1. LaScI2Br2 (space group Pm): HSE06+D3(BJ) alloy formation enthalpy from the P21/m parent compounds ScIBr and LaIBr 4.467 meV/atom
2. LaSc3I4Br4 (space group Cm): r²SCAN+D3(BJ) (remark: doubtful: the cell and its end members may not have kept one structure) alloy formation enthalpy from the P21/m parent compounds ScIBr and LaIBr 24.50 meV/atom